First-principles data

r²SCAN predicts that TiGaLaO5 [C2/c, monoclinic] has an energy above hull (E_hull) of 30 meV atom⁻¹, a cohesive energy (E_coh) of 6.33 eV per atom and a density ρ of 5.47 g/cm3.
r2SCAN+U shifted to the HSE06 gap gives Na3GdMn3O3(AsO4)3 [P63/m] an energy at which direct absorption first reaches 1 per micrometre of 3.20 eV, a calculated absorption threshold measured from the band-gap energy of 0.16 eV, an energy at which direct absorption first reaches 10 per micrometre of 4.48 eV, a direct-transition absorption coefficient α(589 nm) of 0.00 per μm and a η_max of an ideal 0.5 μm thick solar cell (direct transitions only) of 2.6 %.